Calculated properties

r2SCAN+rVV10 run on GeCl4 bound to hydroxylated monoclinic ZrO2(-111), areal density of bridging OH 4.5/nm², coverage 0.75 × 10¹⁴ cm⁻², molecular state (remark: a bond of the surface opens) finished: shortest bond from adsorbate Cl to surface Zr = 2.71 Å, shortest bond from adsorbate Ge to surface O = 1.89 Å, shortest hydrogen bond (O-H···Cl, from the surface's H to the acceptor) = 2.06 Å, largest change in Ge-Cl bond length on adsorption = 0.378 Å